First-principles data

Mn₂Fe₂In₃Ga intermetallic (space group Fmmm)
functional: MS-PBEl
remark: not the ground state; doubtful: it includes the strain energy of another functional's geometry
mixing enthalpy with respect to P4/mmm MnFeGa₂ and P4/mmm MnFeIn₂: 46.26 meV per atom

Mn₂Fe₂InGa₃ intermetallic (space group Fmmm)
functional: GGA-PBEsol
remark: not the ground state
mixing enthalpy with respect to P4/mmm MnFeGa₂ and P4/mmm MnFeIn₂: 53.65 meV per atom
VRH Poisson's ratio: 0.298
isotropic aggregate VP: 5.203 km/s
S-wave velocity of the polycrystalline material: 2.793 km/s
elastic Debye temperature θD: 391.1 K